Computed values

* gaseous Ta(NtBu)(NMe2)3⁺, doublet, cation of: (tert-butylimido)tris(dimethylamido)tantalum: ωB97X-D3(BJ) lowest Hirshfeld spin population of any NMe2 ligand -0.01, maximum Hirshfeld spin population (α − β) of one N(CH₃)₂ fragment 0.26
* gaseous HfH(NMe2)3⁺, doublet, cation of: tris(dimethylamido)hydridohafnium: ωB97X-D3(BJ) lowest Hirshfeld spin population of any NMe2 ligand 0.02, maximum Hirshfeld spin population (α − β) of one N(CH₃)₂ fragment 0.89